Calculated properties

r2SCAN+rVV10 with HSE06 band edges gives the rhombohedral Sb2Te2Se(0001)/cubic GaAs(111)A heterointerface, lattice match 2 a VBM of Sb2Te2Se relative to GaAs of -0.361 eV and a CBM of Sb2Te2Se relative to GaAs of -1.46 eV.
r2SCAN+rVV10 gives Ibam V6Si5(010) on Pnma Ca2Ge(001) a d_min (film–substrate) of 2.48 Å and an interface dipole of 2.08 eV.
r2SCAN+rVV10 predicts that fcc Al(111)/tetragonal CsAuCl3(112) has a d_min (film–substrate) of 2.22 Å and an interface dipole of -1.45 eV.
r2SCAN+rVV10 gives rhombohedral LiCoO2(10-14)/chalcopyrite AgInTe2(001) a work of separation W_sep of 0.423 J m-2, a d_min (film–substrate) of 2.26 Å and an interface dipole of -1.04 eV.
r2SCAN+rVV10 with HSE06 band edges gives the rhombohedral RbPrSe2(10-14)/rhombohedral RbLaS2(10-14) heterointerface (remark: 4f levels left out) a VBM of RbPrSe2 relative to RbLaS2 of 0.793 eV and a CBM of RbPrSe2 relative to RbLaS2 of -0.120 eV.
HSE06 + SOC gives Si0.46875Ge0.53125/Si0.5625Ge0.4375 on Si(001) a CBM of Si0.5625Ge0.4375 relative to Si0.46875Ge0.53125 of -0.0398 eV, a VBM of Si0.46875Ge0.53125 relative to Si0.5625Ge0.4375 of 0.0981 eV, a calculated bandgap of Si0.46875Ge0.53125 of 0.758 eV and a calculated bandgap of Si0.5625Ge0.4375 of 0.816 eV.
r2SCAN+rVV10 with HSE06 band edges gives the rhombohedral InGaZnO4(11-20)/cubic SrS(100) heterointerface a VBM of InGaZnO4 relative to SrS of -0.910 eV and a CBM of InGaZnO4 relative to SrS of -1.34 eV.
HSE06 + SOC gives Ga0.25In0.75As/Al0.5In0.5As on a (001) InP substrate a CBM of Al0.5In0.5As relative to Ga0.25In0.75As of 0.643 eV, a VBM of Ga0.25In0.75As relative to Al0.5In0.5As of 0.337 eV, a calculated bandgap of Ga0.25In0.75As of 0.448 eV and a calculated bandgap of Al0.5In0.5As of 1.43 eV.